Calculated properties

r2SCAN+rVV10 gives C₁₂H₁₈Br₂ (space group P2₁/c) a mean Bader charge (C) of -0.01 e, a mean Bader charge (H) of 0.02 e and a mean Bader charge (Br) of -0.15 e.
r2SCAN predicts that TiAg₉ (space group C2/m) has a mean Bader charge (Ti) of 1.36 e and a mean Bader charge (Ag) of -0.15 e.
r2SCAN gives NbPdPt (space group Pmmm) a mean Bader charge (Nb) of 1.35 e, a mean Bader charge (Pd) of -0.51 e and a mean Bader charge (Pt) of -0.84 e.
r2SCAN+rVV10 predicts that (H₃O)Cl·H₂O (space group P2₁/c) has a mean Bader charge (O) of -1.25 e, a mean Bader charge (H) of 0.64 e and a mean Bader charge (Cl) of -0.73 e.
r2SCAN predicts that YPd₅As₂ (space group Immm) has a mean Bader charge (Y) of 1.85 e, a mean Bader charge (Pd) of -0.28 e and a mean Bader charge (As) of -0.23 e.
r2SCAN gives La₂YRh₄Sn₃ (space group P4̄m2) a mean Bader charge (La) of 1.56 e, a mean Bader charge (Y) of 1.52 e, a mean Bader charge (Rh) of -1.13 e and a mean Bader charge (Sn) of -0.04 e.
r2SCAN+U+rVV10 gives Cu2NpCl6 (space group P21/c) a mean Bader charge (Cu) of 0.66 e, a mean Bader charge (Np) of 2.27 e and a mean Bader charge (Cl) of -0.60 e.
r2SCAN+U gives Ba₂HfVO₆ (space group I4/mmm) a mean Bader charge (Ba) of 1.57 e, a mean Bader charge (Hf) of 2.64 e, a mean Bader charge (V) of 2.23 e and a mean Bader charge (O) of -1.34 e.
r2SCAN gives Y₈P₃NS₃ (space group R3̄m) a mean Bader charge (Y) of 1.67 e, a mean Bader charge (P) of -2.11 e, a mean Bader charge (N) of -2.04 e and a mean Bader charge (S) of -1.67 e.
r2SCAN gives U₂Re₂C₃ (space group C2/m) a mean Bader charge (U) of 1.59 e, a mean Bader charge (Re) of 0.55 e and a mean Bader charge (C) of -1.43 e.
r2SCAN predicts that Sr₂Au₃In₄Sn (space group P4̄m2) has a mean Bader charge (Sr) of 1.44 e, a mean Bader charge (Au) of -1.18 e, a mean Bader charge (In) of 0.21 e and a mean Bader charge (Sn) of -0.20 e.
r2SCAN gives ScHf₂InC (space group P4/mmm) a mean Bader charge (Sc) of 1.50 e, a mean Bader charge (Hf) of 1.32 e, a mean Bader charge (In) of -1.71 e and a mean Bader charge (C) of -2.43 e.